HSE06 hybrid DFT run on Ra4NiRe2O12 (space group R-3m) finished: calculated least direct gap = 3.39 eV, calculated band gap with spin-orbit coupling = 3.31 eV
r2SCAN+rVV10 run on CrS2 (space group R3m) finished: calculated least direct gap = 0.83 eV
HSE06 hybrid DFT run on Ca3USc2As6 (space group C2/m) finished: calculated least direct gap = 1.48 eV, calculated band gap with spin-orbit coupling = 0.98 eV, calculated least direct gap with spin-orbit coupling = 1.40 eV
HSE06 hybrid DFT run on CsYSnBr6 (space group P312) finished: calculated least direct gap = 4.17 eV, calculated band gap with spin-orbit coupling = 3.94 eV, calculated least direct gap with spin-orbit coupling = 3.94 eV
HSE06 hybrid DFT run on Cs2KHTe (space group P4/mmm) finished: calculated least direct gap = 2.61 eV, calculated band gap with spin-orbit coupling = 2.20 eV, calculated least direct gap with spin-orbit coupling = 2.50 eV
r2SCAN+U run on SrMn3(AsO4)3 (space group Imma) finished: calculated least direct gap = 0.63 eV
HSE06 hybrid DFT run on UNpO5 (space group C2/c) finished: calculated least direct gap = 2.57 eV
HSE06 hybrid DFT run on Nd2MoO4(SeO3)2 (space group P-1) (remark: 4f levels left out) finished: calculated least direct gap = 4.56 eV
HSE06 hybrid DFT run on Yb2CrH6 (space group Fm-3m) finished: calculated least direct gap = 1.42 eV
r2SCAN+rVV10 run on C13H13N3O3 (space group P21) finished: calculated least direct gap = 2.49 eV
HSE06 hybrid DFT run on Fe2PoBr8 (space group C2/m) finished: calculated least direct gap = 2.28 eV, calculated band gap with spin-orbit coupling = 1.40 eV
r2SCAN+U+rVV10 run on NaNi4(CO3)3(OH)3·3H2O (space group P63) finished: calculated least direct gap = 4.11 eV